## cadmium(II) telluride (space group F4̄3m, no. 216), under [210] uniaxial tensile stress
r2SCAN results
lateral strain ε_lat normal to the plane containing the load axis and [001] at 15% longitudinal tensile strain: -0.4 %
lateral strain ε_lat normal to the plane containing the load axis and [001] at 17.5% longitudinal tensile strain: 0.1 %
lateral strain ε_lat normal to the plane containing the load axis and [001] at 20% longitudinal tensile strain: 0.8 %
lateral strain ε_lat normal to the plane containing the load axis and [001] at 22.5% longitudinal tensile strain: 1.4 %
lateral strain ε_lat normal to the plane containing the load axis and [001] at 25% longitudinal tensile strain: 1.7 %
lateral strain ε_lat normal to the plane containing the load axis and [001] at 27.5% longitudinal tensile strain: 1.6 %

## bare bixbyite In2O3(111), surface In atom (bonded to 5 O, and to I of the adsorbate; 0.8 Å below the adsorbate-free surface's top heavy atom) beside reacted SiH2I2 (split into H2ISi (on O) and I (on In)), coverage 0.56 per nm²
PBEsol ΔSCF on r2SCAN+rVV10 geometries results
remark: its lab check passed, but had no case like this; its calibration, in a metal, may not carry over; other products may be lower
binding energy Eb of the indium 3d5/2 level with respect to the vacuum level of the surface without adsorbates (calibrated to one measured line): 449.18 eV

## the transition state of the gas-phase protolysis SiCl(CH3)2(OH) + H2O → SiCl(CH3)(OH)2 + CH4, singlet path
ωB97X-D3(BJ) results
d(Si–C) of the breaking bond: 2.15 Å
Si–C Mayer BO (bond being broken): 0.65
d(H–O) of the breaking bond: 1.29 Å
H–O Mayer BO (bond being broken): 0.35
forming Si–O bond length: 1.85 Å
Mayer bond order of the developing silicon–oxygen bond: 0.79

## Sr-doped polar orthorhombic HfO₂ (Pca2₁) with Sr on 6.25% of cation sites and charge-compensating vacancies on 3.12% of O sites, Hf₃₀Sr₂O₆₂ SQS (one configuration), (111) film strained biaxially by -2%, collective polarization reversal with role reversal of polar and spacer layers
r2SCAN+rVV10 results
anion switching displacement relative to the cations (mean): 0.524 Å
effective anion charge averaged over the switching path: -1.96 e

## regular Al-O bond near the interface of SiO₂ on the polar faces of Al₀.₂₅Ga₀.₇₅N, 0.1 Å into the amorphous SiO2 from interface 1, the metal face, (0001), of Al0.25Ga0.75N against SiO2, total charge 0, reaction: Al-O + H2 → Al-H + H-O
HSE06 results
remark: one path at one site in one model; not checked against measurements
transition-state energy relative to the isolated neutral site and gas-phase H₂: 0.73 eV
EFS relative to neutral site + H₂(g): 0.62 eV

## bare monoclinic-phase HfO₂ (001) substrate, surface Hf atom (bonded to 6 O, and to F of the adsorbate; 1.1 Å below the adsorbate-free surface's top heavy atom; Hf-O 1.92 to 2.62 Å, Hf-adsorbate F 2.31 Å) beside reacted hexafluorobutadiene (split into C4F4 (on Hf and O) and 2 × F (on Hf)), surface coverage 0.95 nm⁻²
PBEsol ΔSCF on r2SCAN+rVV10 geometries results
remark: its lab check passed, but had no case like this; the surface is metastable, as it has a lower form; its calibration, in a metal, may not carry over; other products may be lower; less sure for a transition metal in a compound
binding energy Eb of the hafnium 4f7/2 level with respect to the vacuum level of the surface without adsorbates (calibrated to one measured line): 21.95 eV

## one adsorbed Co atom on a (111)-oriented Al substrate compressed by 3% along both in-plane directions
r2SCAN+rVV10 results
remark: this method missed its lab check on metal adatoms; the adatom is metastable, as it's lower once it enters or rearranges the surface; functionals disagree on its spin
E_ads (vs. isolated atom, negative = bound): -3.001 eV

## h-boron nitride (space group P6₃/mmc, no. 194), magnesium–carbon complex (Mg(B)–C(B)), charge +1, S = 1/2, close to C1 site symmetry, experimental lattice parameters
r2SCAN on HSE06 geometries results
sum of B atomic spin populations: 0.02 electrons
sum of C atomic spin populations: 0.00 electrons
sum of Mg atomic spin populations: 0.00 electrons
sum of N atomic spin populations: 0.98 electrons

## dissociation of adsorbed BH₃ into adsorbed BH₂ and H on (CH₃)₃CN-precovered Mo(321) (3.0 (CH₃)₃CN per nm²), supercell area of 1.67 nm²
RPBE//rev-vdW-DF2 results
remark: not checked against measurements; the layer rearranges into a lower form than its reference; the layer has a lower arrangement that the search missed; the search may have missed a lower arrangement of the layer
reaction energy at infinite separation of the adsorbed species: -0.73 eV

## the reaction Co(tmeda)Cl2* → Co(tmeda)Cl* + Cl* on Si-terminated CoSi2(111) precovered with 6.1 Co per nm², 1.49 nm² cell, tmeda: tetramethylethylenediamine
r2SCAN+rVV10//rev-vdW-DF2 results
remark: the same calculation in rev-vdW-DF2 missed its lab check on clean surfaces' barriers; the saddle has no imaginary mode on a rigid slab; the clean surface was searched harder than the layer; the clean surface's value is doubtful; it binds differently on the clean surface; the top lies below the separated reactants or products
coverage-induced shift of the transition-state energy from its clean-surface value, both relative to the gas phase: -0.33 eV

## amorphous In-Ga-O with In:Ga = 1:5, O atom (bonded to 3 Ga; 3.06 Å from the defect) (the higher in coupling of 2 such) at an O vacancy (charge 0; the missing O was bonded to 1 In and 2 Ga; nearest metals In at 1.8 Å, Ga at 1.8 Å, Ga at 3.0 Å, Ga at 3.1 Å and Ga at 3.5 Å)
r2SCAN results
remark: such values missed their lab check; a learned potential made the glass
electric quadrupole coupling constant C_Q of the O-17 nucleus: 5.16 MHz
quadrupole asymmetry parameter η: 0.29

## molybdenum substituted for nickel at the (011) twin boundary in MnP-structured NiSi, boundary loaded with 1.51 solute atoms per nm²
LAK + Landauer transport results
remark: the same calculation in r2SCAN missed its lab check on pure metals' clean boundaries; may not be converged
ΔRA relative to the clean boundary: 0.13 fΩ m²
specific resistance (resistance × area): 2.02 fΩ m²
R̄: 53.0 %
specific Landauer conductance (per unit area): 0.2626 ×10¹⁵ S/m²